crystal, theory, remark, result
a single V adatom on monolayer WSe2, DFT-PBEsol, the same calculation in r2SCAN+rVV10 missed its lab check on barriers; a closer site of lower spin may have been missed, activation energy for adatom hopping along the easiest direction 0.681 eV
single S atom adsorbed on Os(0001), r2SCAN+rVV10, this method missed its lab check on barriers, activation energy for adatom hopping along the easiest direction 0.624 eV
single Ga atom adsorbed on Cu(100), RPBE, the same calculation in r2SCAN+rVV10 missed its lab check on barriers, activation energy for adatom hopping along the easiest direction 0.323 eV; barrier for replacement of a surface-layer atom by the adatom (exchange process) 0.651 eV
single Co adatom on one layer of pseudomorphic Cu on Rh(111), DFT-PBEsol, not checked against measurements; the added element's arrangement is assumed, activation energy for adatom hopping along the easiest direction 0.077 eV; barrier for replacement of a surface-layer atom by the adatom (exchange process) 0.195 eV